{"formula": "gas-phase reaction Ir(hfac)(CO)2 → Ir(hfac)(CO) + CO", "case": "hfac: hexafluoroacetylacetonato", "xc": "a collision-limit estimate on ωB97M-V//PBE0-D3(BJ)", "remark": "not checked against measurements", "log10 k∞ (s⁻¹), upper bound, 200 °C": -11.9, "log10 k∞ (s⁻¹), upper bound, 300 °C": -6.6, "log10 k∞ (s⁻¹), upper bound, 400 °C": -2.9}
{"formula": "gas-phase reaction Ge(iPr)4 → Ge(iPr)3 + iPr", "xc": "a collision-limit estimate on r²SCAN-D4//PBE0-D3(BJ)", "remark": "not checked against measurements", "log10 k∞ (s⁻¹), upper bound, 200 °C": -7.4, "log10 k∞ (s⁻¹), upper bound, 300 °C": -2.4, "log10 k∞ (s⁻¹), upper bound, 400 °C": 1.1}
{"formula": "gas-phase reaction Co(CO)2(NO)(OH2) → Co(CO)(NO)(OH2) + CO", "xc": "a collision-limit estimate on r²SCAN-D4//PBE0-D3(BJ)", "remark": "not checked against measurements; the functionals disagree widely", "log10 k∞ (s⁻¹), upper bound, 200 °C": 0.5, "log10 k∞ (s⁻¹), upper bound, 300 °C": 3.6, "log10 k∞ (s⁻¹), upper bound, 400 °C": 5.7}
{"formula": "gas-phase reaction HfCl4(SMe2) → HfCl4 + Me2S", "xc": "a collision-limit estimate on ωB97M-V//PBE0-D3(BJ)", "remark": "not checked against measurements", "log10 k∞ (s⁻¹), upper bound, 200 °C": 9.6, "log10 k∞ (s⁻¹), upper bound, 300 °C": 11.0, "log10 k∞ (s⁻¹), upper bound, 400 °C": 12.0}
{"formula": "gas-phase reaction GeMe3(OtBu) → GeMe2(OtBu) + Me", "xc": "a collision-limit estimate on ωB97M-V//PBE0-D3(BJ)", "remark": "not checked against measurements", "log10 k∞ (s⁻¹), upper bound, 200 °C": -17.9, "log10 k∞ (s⁻¹), upper bound, 300 °C": -11.5, "log10 k∞ (s⁻¹), upper bound, 400 °C": -7.1}
{"formula": "gas-phase reaction GaMe2(iBu) → GaMe2 + iBu", "xc": "a collision-limit estimate on PBE0-D3(BJ)", "remark": "not checked against measurements", "log10 k∞ (s⁻¹), upper bound, 200 °C": -12.6, "log10 k∞ (s⁻¹), upper bound, 300 °C": -7.0, "log10 k∞ (s⁻¹), upper bound, 400 °C": -3.1}
{"formula": "gas-phase reaction SiMe3(SiH3) → SiMe2(SiH3) + Me", "xc": "a collision-limit estimate on r²SCAN-D4//PBE0-D3(BJ)", "remark": "not checked against measurements", "log10 k∞ (s⁻¹), upper bound, 200 °C": -18.4, "log10 k∞ (s⁻¹), upper bound, 300 °C": -11.9, "log10 k∞ (s⁻¹), upper bound, 400 °C": -7.3}
{"formula": "gas-phase reaction Y(Me-amd)3 → Y(Me-amd)2 + Me-amd", "case": "Me-amd: N,N'-dimethylacetamidinato", "xc": "a collision-limit estimate on PBE0-D3(BJ)", "remark": "not checked against measurements", "log10 k∞ (s⁻¹), upper bound, 200 °C": -30.4, "log10 k∞ (s⁻¹), upper bound, 300 °C": -21.6, "log10 k∞ (s⁻¹), upper bound, 400 °C": -15.4}
{"formula": "gas-phase reaction Si(OMe)3(OSiH3) → Si(OMe)3 + OSiH3", "xc": "a collision-limit estimate on CCSD(T)//PBE0-D3(BJ)", "remark": "not checked against measurements", "log10 k∞ (s⁻¹), upper bound, 200 °C": -47.5, "log10 k∞ (s⁻¹), upper bound, 300 °C": -35.8, "log10 k∞ (s⁻¹), upper bound, 400 °C": -27.6}
{"formula": "the gas-phase reaction ZnHBr → ZnBr + H", "xc": "a collision-limit estimate on PBE0-D3(BJ)", "remark": "not checked against measurements", "log10 k∞ (s⁻¹), upper bound, 200 °C": -18.0, "log10 k∞ (s⁻¹), upper bound, 300 °C": -12.0, "log10 k∞ (s⁻¹), upper bound, 400 °C": -7.7}
{"formula": "gas-phase reaction WCl2(NH2)4 → WCl(NH2)4 + Cl", "xc": "a collision-limit estimate on CCSD(T)//PBE0-D3(BJ)", "remark": "not checked against measurements", "log10 k∞ (s⁻¹), upper bound, 200 °C": -8.8, "log10 k∞ (s⁻¹), upper bound, 300 °C": -4.2, "log10 k∞ (s⁻¹), upper bound, 400 °C": -0.9}
{"formula": "gas-phase reaction ZnClBr → ZnCl + Br", "xc": "a collision-limit estimate on ωB97M-V//PBE0-D3(BJ)", "remark": "not checked against measurements", "log10 k∞ (s⁻¹), upper bound, 200 °C": -24.2, "log10 k∞ (s⁻¹), upper bound, 300 °C": -17.1, "log10 k∞ (s⁻¹), upper bound, 400 °C": -12.1}